With harmonic transition-state theory on rev-vdW-DF2, we obtain for the reaction Hf(CH3)Cp2* → Hf(CH3)(Cp)* + (Cp)* on Si-terminated HfSi(210) (axes b < c < a) (remark: this method missed its lab check on barriers) a log10 of the forward rate constant in s⁻¹ (200 °C) of 9.6, a log10 of the forward rate constant in s⁻¹ (300 °C) of 10.1, a log10 of the forward rate constant in s⁻¹ (400 °C) of 10.5 and a log10 of the backward rate constant in s⁻¹ (300 °C, per site at unit coverages) of 5.4.
Calculations on [Bi(C6H6O7)(H2O)5]+ (solvent: water) (distorted dodecahedral, singlet, ligand bound by 1 alcohol OH and 2 carboxyl O, protonated at carboxyl O and coordinated alcohol O; ligand, in any protonation state: citrate) with B3LYP-D4/C-PCM with no outer waters yield a highest harmonic wavenumber of 3828 cm-1.
Calculations on the reaction SiCl4* → SiCl3* + Cl* on Si-terminated TaSi2(10-12) precovered with 6.5 I per nm² (1.53 nm² cell) with harmonic transition-state theory on optB88-vdW//rev-vdW-DF2 (remark: the same calculation in rev-vdW-DF2 missed its lab check on clean surfaces' barriers; the surface itself rearranges; an adsorbed state may be short-lived; the barrier may be too high, as the path starts above the reactants' lowest state; the layer rearranges into a higher form than its reference, and a lower one may exist; the search may have missed a lower arrangement of the layer; DFT didn't follow the whole path; may be too fast, as any rise to the separated fragments isn't counted) yield a log10 of the forward rate constant in s⁻¹ (200 °C) of -20.2, a log10 of the forward rate constant in s⁻¹ (300 °C) of -14.6 and a log10 of the forward rate constant in s⁻¹ (400 °C) of -10.7.
Calculations on the gas-phase dissociative ionization e⁻ + SbCl2(OSiMe3) → SbCl2⁺ + OSiMe3 + 2 e⁻ with ωB97M-V//ωB97X-D3(BJ) (remark: not checked against measurements) yield a thermochemical threshold energy at 0 K of 12.17 eV.
With PBEsol on HSE06 geometries, we obtain for Pt on Si's site next to S on Si's site in diamond cubic Si (Fd-3m) (charge +1, spin 1/2, about C1 symmetry, nucleus: S with 3 Si at 2.33 Å and 1 Pt at 2.45 Å, part of the defect, 2.45 Å from the atom with the most spin) a quadrupole coupling eQVzz/h of ³³S of 14.7 MHz and a net spin on the atom (in its Voronoi cell) of 0.025 electrons.
Calculations on a Zn atom (bonded to 3 O and 1 H; to 4 O without the defect; 1.81 Å from the defect) at an O vacancy holding one H (charge +1; as H on metal; the missing O was bonded to 1 Ga and 2 Zn; nearest metals Ga at 1.8 Å, Zn at 2.1 Å, Zn at 2.8 Å, Zn at 3.2 Å and Zn at 3.3 Å) in amorphous InGaZnO_x (In/Ga/Zn molar ratio 1/1/4) with LAK on r2SCAN geometries (remark: such values missed their lab check; a learned potential made the glass) yield a quadrupole coupling C_Q of ⁶⁷Zn of 18.7 MHz.
Calculations on a parallel bilayer of H-WTe2 on ZrS2 in AbC AbA stacking (sites lettered from the bottom, anions in capitals, strained to a common lattice) with r2SCAN+rVV10 (remark: not checked against measurements; rough, as the gap is nearly or fully closed) yield a valence band maximum relative to the vacuum above (at K) of -4.951 eV, a share of the valence band maximum on layer 1 from the bottom of 1 %, a share of the valence band maximum on layer 2 from the bottom of 99 %, a conduction band minimum relative to the vacuum above (at M) of -4.948 eV, a share of the conduction band minimum on layer 1 from the bottom of 97 % and a share of the conduction band minimum on layer 2 from the bottom of 3 %.
With DFT (PBEsol), we obtain for the band of the bend of OH bonded to Si (mixed with the Si-O stretch of OH bonded to Si; motion of the slab's own bonds; the 3rd highest in wavenumber of 3 such; 2 modes per cell) at the reacting site before the step O-H* + SiMe3(OMe) → O-SiMe2(OMe)* + CH4 on amorphous SiO2 with a surface OH density of 4.1 nm⁻² (1.5 nm² cell) (remark: such values missed their lab check in r2SCAN+rVV10; one small patch, and a learned potential made the glass) a harmonic wavenumber (intensity-weighted mean) of 844 cm-1.
Calculations on the elementary step *SiHCl → *SiCl + *H on tetragonal-phase MoSi2(110) with mixed Mo/Si termination with optB88-vdW//rev-vdW-DF2 (remark: the same calculation in rev-vdW-DF2 missed its lab check; no saddle was found on the path; the top lies below the separated reactants or products) yield an energy of the proposed path's top above the adsorbed reactant of 0.04 eV.
With binary-encounter-Bethe (BEB) theory on G0W0 levels//ωB97X-D3(BJ), we obtain for gaseous Sn(CH2SiMe3)Cl3 (name: trichloro(trimethylsilylmethyl)tin) (remark: not checked against measurements) an electron-impact ionization rate coefficient (Maxwellian electrons, kT = 2 eV) of 5.1e-16 m³/s, an electron-impact ionization rate coefficient (Maxwellian electrons, kT = 3 eV) of 5.1e-15 m³/s, an electron-impact ionization rate coefficient (Maxwellian electrons, kT = 5 eV) of 3.8e-14 m³/s and an electron-impact ionization rate coefficient (Maxwellian electrons, kT = 10 eV) of 2.1e-13 m³/s.
With HSE06-D3(BJ)//r2SCAN+rVV10, we obtain for the reaction Zr(OCH3)3* + F* + Si(CH3)3(OCH3)(g) → Zr(OCH3)4* + SiF(CH3)3(g) at the added Zr atom (originally bonded to 6 F) on β-ZrF4(100) bearing one additional ZrF4 unit (1.54 nm² cell) (remark: not checked against measurements) a reaction energy of the ligand's uptake of -0.27 eV.
With r2SCAN+rVV10, we obtain for Zn_4/c-TaN(100) (clean surface, distorted cubic substrate) (unreacted with the surface) (remark: this method missed its lab check; the slab's magnetism may be an artefact; a soft, vacancy-free slab, unlike the real crystal) an energy of the heaped or upright form less the flat-lying form of 0.38 eV.
Calculations on a Be_B center in h-BN (net spin 1 μB at charge 0 and 0 μB at charge -1) with hybrid DFT (HSE06) (remark: from an extrapolated curve; such barriers missed their lab check, and real ones can be far lower) yield a classical capture barrier from the configuration-coordinate curves (hole capture at charge -1) of 0.17 eV and a Marcus capture barrier (hole capture at charge -1) of 0.10 eV.
Calculations on Mn on Nb's site in ferroelectric LiNbO3 (R3c) with DD-RSH-CAM yield a distance from the Mn atom to its nearest neighbour, O (charge -1) of 1.83 Å, a displacement of the Mn atom from the lattice site (charge -1) of 0.06 Å, a distance from the Mn atom to its nearest neighbour, O (charge -2) of 1.87 Å, a displacement of the Mn atom from the lattice site (charge -2) of 0.09 Å, a distance from the Mn atom to its nearest neighbour, O (charge -3) of 2.08 Å and a displacement of the Mn atom from the lattice site (charge -3) of 0.05 Å.
With DFT (r2SCAN), we obtain for the recoil ejection of AsH from the surface of OH/H-terminated GaAs(110) surface, with one OH atop every topmost Ga and one H atop every topmost As (kick along the outward normal to the group AsH as a whole, which has 3 As-Ga bonds to the surface and whose As lies 2.08 Å below the highest atom, 1.35 nm² cell at 0 K) a mean length of its As-Ga bonds to the surface (before the kick) of 2.45 Å, a As-H bond length within the group (before the kick) of 1.51 Å, a total Bader charge of the group (before the kick) of -0.44 e, a Bader charge of the kicked As (before the kick) of -0.29 e and a mean Bader charge of the Ga bonded to it (before the kick) of 0.97 e.
Calculations on the band of the O-H stretch of weakly hydrogen-bonded OH bonded to two Ir (one mode per cell) at the reacting site after the step Ru(EtCp)2 → C14H17Ru* + H* (Ru(EtCp)2 dissociates at a C-H bond of an ethyl's CH3) on Ir(111) with fcc-site O at one-quarter-monolayer coverage in a (2×2) arrangement (1.0 nm² cell) with rev-vdW-DF2 (remark: the product may have lower forms) yield a mean length of the stretching bonds of 0.983 Å.
With r2SCAN on HSE06 geometries, we obtain for the H_i–V_Y center in cubic Y2O3 (charge -1, spin 1/2, on the Y site with 6 O at a mean 2.28 Å, about C1 symmetry, nucleus: O with 3 Y at 2.29 to 2.39 Å, with the most spin) (remark: this charge is never the stable one) a quadrupole coupling eQVzz/h of ¹⁷O of -13.5 MHz and a net spin on the atom (in its Voronoi cell) of 0.783 electrons.
With LC-ωPBE-D3(BJ)/SMD//B3LYP-D4, we obtain for the aqueous cleavage of the Si-O bond of Si(OH)3-OGa(OH)2(H2O) (a cluster model of a silicate of Ga) by H3PO4 (3 further explicit waters, etchant at 1 mol/L, associative path) (remark: this method missed its lab check; includes the metal's uptake of water; the metal may hold too few waters; forms with a further bridge, which can be much lower, were left out) a Gibbs energy of the first transition state relative to the separated reactants (Si-O forms, 25 °C) of 45.5 kJ/mol and a Gibbs energy of the intermediate relative to the separated reactants (adduct, 25 °C) of 22.5 kJ/mol.
Calculations on an F atom (bonded to C; one of 3 alike) of intact adsorbed CF3 on H/Ru(0001) (1 ML, fcc hollow) (coverage 0.99 per nm²) with PBEsol ΔSCF on r2SCAN+rVV10 geometries (remark: its lab check passed, but had no case like this; at best metastable, as a reacted form is lower) yield a core-level F 1s binding energy (from the Fermi level, calibrated to one measured line) of 686.01 eV.
Calculations on gaseous Bi(vinyl)3 (name: trivinylbismuth) with binary-encounter-Bethe (BEB) theory on G0W0 levels//ωB97X-D3(BJ) (remark: not checked against measurements) yield a total electron-impact ionization cross section at 70 eV of 21.4 Å², a total electron-impact ionization cross section at 100 eV of 20.3 Å², a total electron-impact ionization cross section at 200 eV of 15.5 Å², a total electron-impact ionization cross section at 500 eV of 8.82 Å² and a total electron-impact ionization cross section at 1000 eV of 5.28 Å².
With r2SCAN+rVV10, we obtain for the band of the O-H stretch of OH bonded to two Al (the higher in wavenumber of 2 such; 3 modes per cell) at the reacting site before the step Ru(dmbd)(CO)3 → Ru(dmbd)(CO)2* + CO (dmbd = 2,3-dimethylbutadiene) on surface-hydroxylated α-Al2O3(0001) with bridge-bonded OH at an areal density of 15.3 nm⁻² (1.4 nm² cell) a mean length of the stretching bonds of 0.957 Å and a Cartesian force constant between the bond's two atoms (along the bond) of 51.1 eV/Å².
With hybrid DFT (HSE06), we obtain for the H interstitial near the interface between HfO2/SiO2 and Si0.75Ge0.25(001) strained to Si (0.0 Å into the Si0.75Ge0.25 from interface 1, the upper (001) face of Si0.75Ge0.25 against SiO2, bonded to 1 Ge + 1 Si at charge +1, bonded to 1 Si at charge -1) (remark: one site in one model) a net spin moment (charge state 0) of 1 μB, a length of the H atom's shortest bond, to Si (charge state 0) of 1.482 Å, an intrinsic atomic orbital (IAO) charge of the H atom (charge state 0) of -0.14 e and a largest Hirshfeld spin of one atom, on Ge (charge state 0) of 0.44 μB.
Calculations on a B-substituted Ge dangling-bond site (two Ge and one O back-bonds) near the GeO2/Ge(001) interface (0.8 Å into the Ge from interface 1) with hybrid DFT (HSE06) (remark: one site in one model) yield a net spin moment (charge state 0) of 0.00 μB, a length of the B atom's shortest bond, to O (charge state 0) of 1.313 Å and an intrinsic atomic orbital (IAO) charge of the B atom (charge state 0) of 0.12 e.
Calculations on a surface Rh atom (bonded to 9 Rh, and to I and Ti of the adsorbate; 0.1 Å above the adsorbate-free surface's top heavy atom; one of 4 alike) beside intact adsorbed TiI4 on adsorbate-free Rh(111) (coverage 1.01 per nm²) with r2SCAN on r2SCAN+rVV10 geometries (remark: partly dissociated, with a bond stretched by over 18%; at best metastable, as a reacted form is lower) yield a Bader charge of Rh (ground state) of -0.15 e, a Bader charge of Rh (with the core hole, counting its charge) of -0.23 e and a range of the initial-state Rh 3d5/2 shifts over the like atoms (highest less lowest) of 0.20 eV.
Calculations on the reaction Si2H6* + F* → SiH3SiH2* + HF* on Si-terminated ZrSi2(021) (axes c < a < b) with optB88-vdW//rev-vdW-DF2 (remark: not checked against measurements; a pose with a barely broken bond is lower) yield a reaction energy (each species adsorbed separately) of 0.33 eV.
Calculations on the reaction Ta-N + HCl → Ta-Cl + H-N of one molecule with one Ta-N bond in Ta3N5 in the amorphous state (at one 1.89 Å bond picked for a low transition state, with the attacked Ta bonded to 5 N, and the leaving N to 3 Ta at angles of 93° and 172° to the bond) with rev-vdW-DF2 on r2SCAN+rVV10 geometries (remark: the same calculation in r2SCAN+rVV10 missed its lab check on reaction energies; a learned potential made the glass; other bonds change too; the search is unsure in glasses with a metal; the molecule splits at another bond first; the attacked bond doesn't fully break) yield a reaction energy (from the free gas and the empty glass, negative if favourable) of 0.11 eV.
Calculations on Ga on In's site next to Mo on In's site in bixbyite In2O3 (Ia-3) (in its lowest form at each charge) with hybrid DFT (HSE06) (remark: its two charges lie on unlike sites or axes; not checked against measurements) yield a transition level above valence band (+2/+1) of 2.45 eV, a pressure coefficient of the transition level's height above the valence band (+2/+1) of -11 meV/GPa and a pressure coefficient of the transition level's depth below the conduction band (+2/+1) of 48 meV/GPa.
Calculations on gaseous FeCpH (name: (cyclopentadienyl)hydridoiron) with binary-encounter-Bethe (BEB) theory on G0W0 levels//ωB97X-D3(BJ) (remark: not checked against measurements) yield a total electron-impact ionization cross section at 10 eV of 0.329 Å², a total electron-impact ionization cross section at 12 eV of 1.20 Å², a total electron-impact ionization cross section at 15 eV of 2.86 Å², a total electron-impact ionization cross section at 20 eV of 6.03 Å², a total electron-impact ionization cross section at 30 eV of 10.7 Å² and a total electron-impact ionization cross section at 50 eV of 14.6 Å².
With PBEsol on HSE06 geometries, we obtain for the Sc_Mg–Sc_Mg center in rock salt MgO (charge 0, spin 1, about D2h symmetry, nucleus: O with 6 Mg at 2.08 to 2.11 Å, 4.67 Å from the atom with the most spin, mean of 4 alike) an isotropic ¹⁷O hyperfine coupling a of -1.44 MHz, an axial ¹⁷O hyperfine coupling b (A∥ = a + 2b) of -0.12 MHz, a quadrupole coupling eQVzz/h of ¹⁷O of 0.15 MHz and a net spin on the atom (in its Voronoi cell) of 0.001 electrons.
With ωB97M-V//r2SCAN+rVV10, we obtain for adsorbed SiHCl3 on an unsupported WS2 monolayer (coverage 0.72 per nm², intact) (remark: not checked against measurements) an adsorption energy (negative if bound) of -0.46 eV.
Calculations on Si dangling-bond defect of the Si_2O≡Si type near the interface of HfO2 on Si(001) (0.4 Å into the Si from interface 1, the upper (001) face of Si against HfO2, total charge 0, reaction: Si-H → bare Si + H in a nearby bond) with DFT (r2SCAN) (remark: one path at one site in one model; the same calculation in HSE06 missed its lab check) yield a forward barrier of 2.73 eV.
With hybrid DFT (HSE06), we obtain for V_Ga near the Al2O3/(110)-oriented In0.5Ga0.5As interface (1.0 Å into the In0.5Ga0.5As from interface 1, the upper (110) face of In0.5Ga0.5As against Al2O3, at a site bonded to 3 As + 1 O) (remark: one site in one model; one charge is only metastable; the defect moves or rebonds away from this site; includes a wider rearrangement of the stack; not converged with the cell's size; this method missed its lab check) a transition level above valence band of In0.5Ga0.5As (+3/+2) of -0.17 eV, a transition level below conduction band of In0.5Ga0.5As (+3/+2) of 0.69 eV, a transition level above valence band of amorphous Al2O3 (+3/+2) of 3.93 eV, a transition level below conduction band of amorphous Al2O3 (+3/+2) of 1.51 eV, a transition level above valence band of In0.5Ga0.5As (+3/+1) of -0.23 eV and a transition level below conduction band of In0.5Ga0.5As (+3/+1) of 0.75 eV.